We ran LC-ωPBE on the As_2O≡Ga• defect near the interface of Al<sub>2</sub>O<sub>3</sub> on cation-ended In<sub>0.5</sub>Ga<sub>0.5</sub>As(001) (0.5 Å into the In0.5Ga0.5As from interface 2, the lower cation-terminated (001) face of In0.5Ga0.5As against Al2O3, total charge 0, reaction: Ga• + H2O → Ga-OH + H) (remark: one path at one site in one model; the released atom ends up bonded, not free; not checked against measurements) and found that its transition-state energy relative to the isolated neutral dangling bond and gas-phase H<sub>2</sub>O is 0.54 eV.

When a near-interface Si dangling bond with two C and one N back-bonds at nitrided SiO2 on 4H-SiC(11-20) (0.6 Å into the 4H-SiC from interface 2, total charge 0, reaction: Si• + H2O → Si-OH + H) is calculated with r2SCAN+rVV10 (remark: one path at one site in one model; the bonds that change differ from those named; an end point may not be fully relaxed; not checked against measurements), the transition-state energy relative to the isolated neutral dangling bond and gas-phase H<sub>2</sub>O is 0.42 eV and the final-state energy relative to the isolated neutral dangling bond and gas-phase H<sub>2</sub>O is -0.37 eV.